Simulation summary

[r2SCAN meta-GGA] monoclinic HfO₂ (P2₁/c), fluorine–hydrogen complex (Fᵢ–Hᵢ), overall spin moment 1 μB when the defect charge is -1, 0 μB when it is -2, metastable arrangement when it is -1 (remark: one charge is never the lowest (negative U); the pair isn't bound at some charges; this method missed its lab check): transition level above valence band (-1/-2) = 2.07 eV, transition level below conduction band (-1/-2) = 2.51 eV